r²SCAN ΔSCF predicts that a Ga atom (neighbours O at 1.86, 1.90 and 1.90 Å; H at 1.55 Å; nearest metal Ga at 2.77 Å; 1.55 Å from the defect) at interstitial H (charge -1; as H on metal; nearest metals Ga at 1.5 Å, Zn at 2.4 Å, Ga at 2.5 Å, Ga at 2.9 Å and Ga at 3.3 Å) in amorphous ternary oxide containing gallium and zinc in a mole ratio of 2 to 1 (remark: not checked against measurements; a learned potential made the glass; usually not the lowest form at this charge; without the cell's charged background, about 0.2 eV higher per unit of positive charge) has a core-level Ga 2p binding-energy shift (relative to its element's mean in the defect-free film) of -0.07 eV.
transition-state theory on r²SCAN+rVV10 with PBEsol's prefactor predicts that a lone Pt adatom on stepped Ru(0001) at the B step (triangular microfacet) (remark: this method missed its lab check on barriers; the program warned about an electronic state; the slab's magnetism may be an artefact) has a rate per path of descending the step by a hop (25 °C) of 160000 s⁻¹, a rate per path of descending the step by a hop (100 °C) of 4e+06 s⁻¹, a rate per path of descending the step by a hop (250 °C) of 1.5e+08 s⁻¹ and a rate per path of descending the step by a hop (400 °C) of 1.1e+09 s⁻¹.